First-principles data

Compound & System & Functional & Remark & Initial-state O 1s binding energy relative to the average for oxygen in the defect-free film [eV] & Initial-state O 1s core-level binding energy shift relative to the same atom in the defect-free structure [eV] \\
\hline
am-InGaZnO$_{4}$ & O atom (bonded to 3 In and 1 Zn; 3.36 Å from the defect) at an O vacancy (charge +2; the missing O was bonded to 2 In and 2 Zn; nearest metals Zn at 2.2 Å, In at 2.4 Å, In at 2.4 Å, Ga at 3.0 Å and Zn at 3.5 Å) & DFT (r2SCAN) & not checked against measurements; a learned potential made the glass; includes a lasting rearrangement of the glass; without the cell's charged background, about 0.2 eV higher per unit of positive charge; with the core hole its sign may differ & 0.33 & 0.03 \\